Computed values

Q: What does harmonic transition-state theory on r²SCAN+rVV10//rev-vdW-DF2 give for the reaction SiH2* → SiH* + H* on Mo/Si-terminated tetragonal MoSi2(110) (remark: the same calculation in rev-vdW-DF2 missed its lab check on barriers; only an estimate, as no saddle converged)?
A: The log₁₀ of the forward rate constant kf (s⁻¹) at 200 °C is 12.1, the log₁₀ of the forward rate constant kf (s⁻¹) at 300 °C is 12.3, the log₁₀ of the forward rate constant kf (s⁻¹) at 400 °C is 12.4 and the log10 of the site-normalized backward rate constant in s⁻¹ at unit coverages, 300 °C is 12.3.

Q: What does HSE06 (relaxed in HSE06) give for nitrogen incorporated in place of oxygen in an amorphous InGaZnO4 network quenched at 3 kelvin per picosecond (at an O site originally bonded to Ga at 1.85 Å, Zn at 1.97 Å, Zn at 2.14 Å, In at 2.21 Å, Fermi level at the conduction band minimum, against ½N2 and ½O2) (remark: a learned potential made the glass; not checked against measurements, and a related check on crystals missed; one site in one model; includes a lasting rearrangement of the glass)?
A: The defect formation energy, q = +1 is 5.88 eV.

Q: What does ωB97M-V//ωB97X-D3(BJ) give for the gas-phase ion-pair formation e⁻ + CuH(hfac) → Cu(hfac)⁺ + H⁻ + e⁻ (hfac: hexafluoroacetylacetonato) (remark: not checked against measurements)?
A: The minimum energy thermochemically required for the reaction at 0 K is 9.87 eV.

Q: What does r²SCAN give for the P6₃mc phase of GaN with 2.08% of its nitrogen atoms replaced by germanium (9.2×10²⁰ cm⁻³) (periodic array of neutral dopants, at the undoped r2SCAN lattice, no spin-orbit coupling) (remark: not checked against measurements; the valence band edge is ill-defined)?
A: The calculated mean energy of the in-gap dopant band (majority spin, VBM = 0) is 0.67 eV, the calculated E_bottom(in-gap impurity band, majority spin) − EV is 0.55 eV, the calculated height of the majority-spin in-gap dopant band top above the VB edge is 0.73 eV, the fractional occupation of the majority-spin impurity band in the band gap is 100 %, the Ge-projected weight of the in-gap impurity band (majority spin) is 28 % and the weight of the majority-spin in-gap impurity band on the neighbors of Ge is 23 %.

Task: estimate the r²SCAN ΔSCF on r²SCAN+rVV10 geometries result for a surface O atom (bonded to Al, and to W of the adsorbate; 0.5 Å above the adsorbate-free surface's top heavy atom) beside the adsorbed product of the step O-H* + WF6 → O-WF5* + HF on hydroxyl-covered (0001) face of alpha-Al2O3 bearing 15.3 bridged OH groups per square nanometre (coverage 0.73 per nm²) (remark: its lab check passed, but had no case like this; the product may have lower forms).
Answer: O 1s core ionization energy (relative to the vacuum level of the surface with no adsorbate, calibrated using one experimental peak) 535.73 eV, O 1s BE shift from the substrate signal 1.49 eV, O 1s XPS shift due to initial-state effects, measured from the substrate's own peak 2.02 eV and O 1s final-state shift vs. the substrate line -0.53 eV

Q: What does r²SCAN-D4//ωB97X-D3(BJ) give for the gas-phase dissociative ionization e⁻ + MnCp → Mn + Cp⁺ + 2 e⁻ (remark: not checked against measurements)?
A: The minimum energy thermochemically required for the reaction at 0 K is 11.07 eV.

Task: estimate the PBEsol result for the vacancy–niobium complex (VTi–NbTi) in C54 TiSi2 (Fddd) (in the lowest form on its migration path) (remark: a rival form or path lies close; not checked against measurements).
Answer: relaxation volume ΔV_rel -1.9 Å3

Q: What does r²SCAN+rVV10 give for charge-compensated Yb-doped tetragonal Hf0.5Zr0.5O2 (P42/nmc) with Yb on 6.25% of cation sites and vacancies on 1.56% of O sites (stress-free, one quasi-random Hf15Zr15Yb2O63 cell)?
A: The mean net Bader charge of Yb is 2.24 e, the mean net Bader charge of Hf is 2.73 e, the mean net Bader charge of Zr is 2.70 e and the mean net Bader charge of O is -1.36 e.

Task: estimate the PBE0-D3(BJ) result for the gas-phase reaction LaCp2Me → LaCp2 + Me (remark: not checked against measurements).
Answer: BDE_298 252.8 kJ/mol and ΔS_rxn at 298 K and 1 bar 122 J/(mol K)

Q: What does r²SCAN+rVV10 give for a cubic GaN (110) slab model (rock salt, Fm-3m, 5 cation layers, no substrate) (bare) (remark: not checked against measurements; it may have no barrier to the lower form; only metastable)?
A: The interlayer spacing between cation layers 1 and 2 (numbered from the surface, averaged over both faces) is 1.336 Å and the interlayer spacing between cation layers 2 and 3 (numbered from the surface, averaged over both faces) is 1.569 Å.

Task: estimate the LDA result for Pca2₁ HfO2 ((001) film at +1% biaxial strain) (remark: not checked against measurements).
Answer: unit-cell parameter a 5.234 Å, cell parameter b 5.027 Å and c 4.964 Å

Q: What does PBE0-D3(BJ)//ωB97X-D3(BJ) give for the reaction MoCl(CO)2(g) + e⁻ → Mo(CO)2(g) + Cl⁻(g) (remark: not checked against measurements; a ground state's spin is unsure)?
A: The minimum energy thermochemically required for the reaction at 0 K is 0.79 eV.

Q: What does RPBE give for Bi segregant at the Ti-terminated Cu(111)/TiN(111) coincidence interface (one solute atom per 0.66 nm², matched at 4:3 surface cells, rotated by 30°, TiN strained by -2.4% and -2.4%) (remark: not checked against measurements; an idealized interface, with no sites tried inside the TiN)?
A: The solute segregation energy to the lowest-energy site from a substitutional site in bulk Cu (negative if bound) is -0.47 eV.

Q: What does ωB97X-D3(BJ) give for gaseous Mo(NtBu)2(OH)2⁺ (doublet, cation of: bis(tert-butylimido)dihydroxomolybdenum)?
A: The sum of the O and H Hirshfeld spin populations in each hydroxo ligand is -0.01.

Task: estimate the HSE06-D3(BJ)//r²SCAN+rVV10 result for H2O adsorbed on a full inhibitor layer of ethanol (bound by EtOH + OH* → C2H5O* + H2O; 3.4 per nm²) on amorphous SiO2 surface with an OH density of 4.1 nm⁻² (1.45 nm² cell) (remark: r2SCAN+rVV10 missed its lab check on layers' densities and losses; one patch of a glass that a learned potential made; the slab has a lower form).
Answer: energy of molecular adsorption, with negative values meaning bound -0.53 eV

Q: What does HSE06 give for defect complex of an oxygen vacancy and an added sulfur atom near the a-HfO2/a-InGa3Zn2O8 heterointerface (0.2 Å into the amorphous HfO2 from interface 1) (remark: one site in one model; one charge is only metastable; the glass itself may hold the carrier; includes a wider rearrangement of the stack; its depth differs with its charge; this method missed its lab check)?
A: The thermodynamic transition level ε(+4/+3) relative to the valence band maximum of amorphous InGa3Zn2O8 is 3.78 eV.

Task: estimate the r²SCAN result for the oxygen–nitrogen complex (O(i)–N(i)) in 4H-SiC (in its lowest form at each charge) (remark: not checked against measurements).
Answer: lowest principal value of the force dipole tensor at defect charge q = +1, Fermi level at the top of the valence band (positive when it dilates the crystal) 10.2 eV, intermediate principal value of the elastic dipole tensor (positive = expansive) for charge state +1, Fermi level at the VBM 15.5 eV and P_max(q = +1, EF = E_VBM), largest eigenvalue of the elastic dipole tensor (positive = expansion) 50.3 eV

Q: What does HSE06 ΔSCF on r²SCAN+rVV10 geometries give for a C atom (in C5H7O2; bonded to H and 2 C) of reacted acetylacetone (enol) (split into C5H7O2 (on In) and H (on O)) on C-type (bixbyite) In2O3(111) without adsorbates (coverage 0.56 per nm²) (remark: not checked against measurements; other products may be lower)?
A: The C 1s XPS chemical shift vs. C bonded to H and 2 C in the free acetylacetone (Hacac) molecule is -0.59 eV.

Task: estimate the r²SCAN+rVV10//rev-vdW-DF2 result for cyclo[C(CC)CCHCCHCH]* → cyclo[C(CC)CCCCHCH]* + H* on Ru(10-11) (remark: the same calculation in rev-vdW-DF2 missed its lab check).
Answer: ETS − EIS, with the adsorbed reactant as initial state 1.05 eV

Task: estimate the HSE06 result for substitutional carbon on the indium site (CIn) in wurtzite InN (P63mc) (with the pure elements as reservoirs) (remark: an unsure finite-size correction; not checked against measurements).
Answer: defect formation energy at mid-gap 2.87 eV, stable charge state q at midgap EF 1 e and E_form at the VBM (q = +1) 2.53 eV

Task: estimate the r²SCAN+rVV10 result for a (110)-stacked superlattice of perovskite-structured SrTiO3 and LaScO3 (1 and 1 cation planes in turn, stress-free, space group P21) (remark: not checked against measurements).
Answer: average Ti bond length 1.950 Å, shortest Ti–X bond (X = any bonded atom) 1.887 Å, effective number of neighbours coordinating titanium 5.6, max. Ti displacement from ideal site 0.12 Å and max. O displacement from ideal site 0.47 Å

Q: What does r²SCAN give for a Zn atom (with a share of the trapped electrons; neighbours O at 1.94 and 2.09 Å; nearest metal Zn at 2.36 Å; 2.7 Å from the defect) at interstitial H (charge -1; as a hydroxyl; nearest metals Zn at 2.4 Å, Ga at 2.4 Å, Zn at 2.4 Å, Zn at 2.7 Å and Zn at 2.7 Å) in non-crystalline Ga-Zn oxide of metal composition Ga:Zn = 1:2 (remark: not checked against measurements; a learned potential made the glass; metals trap two of the electrons, and in HSE06 such forms are almost never as stable as charge +1; without the cell's charged background, about 0.2 eV higher per unit of positive charge; with the core hole its sign may differ)?
A: The Zn 1s binding energy shift in the initial-state approximation, relative to the Zn mean in the pristine film is 0.93 eV and the Zn 1s binding energy shift in the initial-state approximation, relative to the same atom without the defect is 0.72 eV.

Q: What does r²SCAN+rVV10 give for one Ru atom on a free-standing 1H-MoTe2 monolayer with a top-bottom Te vacancy pair at the closest possible separation (at the transition state for passing through)?
A: The out-of-plane distance from the center plane of the sheet is 0.00 Å, the Bader charge on the Ru atom is -0.37 e, the Hirshfeld magnetic moment of Ru is 1.06 μB, the total spin magnetic moment is 2 μB, the nearest-neighbor Ru–Mo distance is 2.34 Å and the structural deformation energy of the sheet is 2.35 eV.

Task: estimate the transition-state theory on optB88-vdW//r²SCAN+rVV10 result for the reaction Hf(NEtMe)4 → Hf(NEtMe)3* + NEtMe* (Hf(NEtMe)4 = tetrakis(ethylmethylamido)hafnium) at a full inhibitor layer of pyridine (bound by pyridine → C5H4N* + ½ H2; 4.7 per nm²), less one molecule per cell, on bare copper(111) (1.48 nm² cell, gas at 10 Pa) (remark: not checked against measurements; from a constrained structure, not a true saddle; with estimated vibrations).
Answer: log10 k_fwd (k_fwd in s⁻¹, adsorbed reactant) at 250 °C -18.5